Calculated properties

Formula & Space group & Case & Theory & Remark & E$_{form}$ [eV] \\
\hline
Ga3AlPAs3 & Pc & neutral As vacancy (next to 2 Al and 2 Ga), 32-atom cell, from the pure elements & HSE06 hybrid DFT & doubtful: it includes the strain energy of another functional's geometry & 2.85 \\
PbGeP2O8 & C2/c & neutral Pb-on-P antisite, 48-atom cell, from the pure elements & HSE06 hybrid DFT & doubtful: it includes the strain energy of another functional's geometry & 10.04 \\
MgZn7O8 & C2/m & neutral O interstitial, 48-atom cell, from the pure elements & DFT (PBEsol) & - & 1.69 \\
tetragonal Sr$_2$RuGaN & P4/mmm & neutral missing N atom (VN), 30-atom cell, μ$_i$ = μ$_i$(pure element) & rev-vdW-DF2 & doubtful: it includes the strain energy of another functional's geometry & 3.59 \\
NbCo4Cu & F-43m & neutral Cu vacancy, 24-atom cell, from the pure elements & HSE06 hybrid DFT & doubtful: it includes the strain energy of another functional's geometry & 1.66 \\
Hf3Zr2CN4 & R3m & neutral N vacancy (site 2 of 4), 30-atom cell, from the pure elements & DFT (PBEsol) & - & 3.26 \\
tetragonal Ti$_2$VCN$_2$ & I4mm & neutral missing vanadium atom ($\mathrm{Va_{V}}$), 30-atom cell, μ$_i$ = μ$_i$(pure element) & DFT-LDA & doubtful: it includes the strain energy of another functional's geometry & 2.95 \\
monoclinic Ag$_5$Al$_7$ & Pm & neutral missing Al atom (VAl) (site 1 of 5), Al-rich limit, 24-atom supercell & DFT-LDA & doubtful: it includes the strain energy of another functional's geometry & 0.97 \\